At the r2SCAN level, Bi2Mg4O9 (space group P-3c1) shows a bulk modulus of 141 GPa.